Simulation summary

Task: estimate the optB88-vdW//rev-vdW-DF2 result for the bond scission of adsorbed SiHCl3 that gives SiHCl2* and Cl* on iridium (111) (remark: the same calculation in rev-vdW-DF2 missed its lab check; it probably has a faster way to split; the saddle is mainly another motion than the bond's breaking).
Answer: energy barrier for the surface reaction from the adsorbed initial state 0.60 eV and TS energy vs. gas-phase reactant 0.03 eV